DFT results

[optPBE-vdW] Bi5O8SSb (space group P1): energy of formation = -1.28 eV per atom
[SG4] CaCuLa2Sr (space group P4/mmm): energy of formation = 0.14 eV per atom
[r2SCAN+rVV10] MnZnSe2 (space group P-4m2): energy of formation = -0.75 eV per atom
[DFT (PBEsol)] AlCuSSe (space group Cc): energy of formation = -0.72 eV per atom
[TPSS] Zr3IrCuNiAl3 (space group P-6): energy of formation = -0.68 eV per atom
[DFT (PBEsol)] H6NiSr (space group R-3m): energy of formation = -0.32 eV per atom
[r2SCAN meta-GGA] CuHfP2 (space group P4/nmm): energy of formation = -0.76 eV per atom
[HSE06 hybrid DFT] PtRu2Sc3 (space group Cmmm) (remark: doubtful: it includes the strain energy of another functional's geometry): energy of formation = -1.04 eV per atom
[MACE-MPA-0 (machine-learned potential)] Sn3Te (space group P4/mmm): energy of formation = -0.10 eV per atom
[PET-OMat-S (machine-learned potential)] K2CrH5 (space group P4/mmm) (remark: not the ground state): energy of formation = -0.14 eV per atom
[rev-vdW-DF2] HfS6Zr2 (space group P-31m): energy of formation = -1.80 eV per atom
[PET-MAD-S 1.6 (machine-learned potential)] ordered In0.5Ga0.5Bi (space group P3m1): energy of formation = -0.05 eV per atom
[HSE06 hybrid DFT] In2Al2AsSb3 (space group R3m): energy of formation = -0.27 eV per atom
[PET-OMat-S (machine-learned potential)] Au2MgSrZn2 (space group P-3m1): energy of formation = -0.55 eV per atom
[DFT (PBEsol)] Cu3SbTe4 (space group I-42m): energy of formation = -0.01 eV per atom
[WC] Cl6K2S (space group Fm-3m): energy of formation = -1.07 eV per atom
[r2SCAN meta-GGA] CdSeSnTe3Tl2 (space group Cm): energy of formation = -0.31 eV per atom
[r2SCAN meta-GGA] Rb2Li2SSe (space group P4mm): energy of formation = -1.40 eV per atom
[r2SCAN meta-GGA] InRhTe2 (space group R-3m): energy of formation = -0.23 eV per atom
[PET-OMAD-S (machine-learned potential)] ordered Ta0.5Nb0.5As (space group Pc): energy of formation = -0.67 eV per atom
[DFT-LDA] PtSSe3Ti (space group Pm) (remark: doubtful: it includes the strain energy of another functional's geometry): energy of formation = -0.79 eV per atom
[SevenNet-l3i5 (machine-learned potential)] K2ZnPbO4 (space group P2/m): energy of formation = -1.25 eV per atom
[BEEF-vdW] MoNi2 (space group P6/mmm): energy of formation = -0.04 eV per atom
[r2SCAN+D3(BJ)] B2F8Mg (space group C2/m): energy of formation = -3.30 eV per atom